{"compound": "ScMnGe", "space_group": "P-62m", "method": "r2SCAN+rVV10", "transport spin polarisation Pt [%]": 0.00, "vF (rms) [10⁵ m/s]": 1.43, "ωp,min over all directions [eV]": 0.73, "ρλ product [10⁻¹⁶ Ω m²]": 44.0, "ρ × λ (best axis) [10⁻¹⁶ Ω m²]": 19.7, "ρλ along the worst axis [10⁻¹⁶ Ω m²]": 115.3}